Calculated properties

Q: What does r2SCAN meta-GGA give for ZnHg₂MgTe₄ (space group R3m, no. 160) (R3m ordering, 30% unlike pairs)?
A: The E_rel (reference: R3m ordering, 40% unlike pairs) is 0.145 meV/atom.

Task: estimate the PET-OMAD-S (machine-learned potential) result for BiInSe₂ (space group Cm, no. 8).
Answer: E_rel (reference: R3m ordering, 40% unlike pairs) -24.35 meV/atom

Q: What does r2SCAN meta-GGA give for NaBiS2 (space group R3m) (R3m order with 55% unlike pairs)?
A: The E_rel (reference: R3m ordering, 40% unlike pairs) is 20.75 meV/atom.

Q: What does optB88-vdW give for La₂SrBaN₂O₂ (space group R3m, no. 160) (R3m ordering, 30% unlike pairs) (remark: doubtful: it includes the strain energy of another functional's geometry)?
A: The E_rel (reference: R3m ordering, 40% unlike pairs) is 49.31 meV/atom.